Calculated properties

With PET-MAD-S 1.6 (machine-learned potential), we obtain for V3Se (space group I-42m) a volume of 13.6 Å³/atom.
Calculations on tetragonal Cu$_2$Au$_2$O$_3$ (space group I4$_1$/amd, no. 141) with mBEEF (remark: doubtful) yield a magnetic moment of 0.28 μB/atom.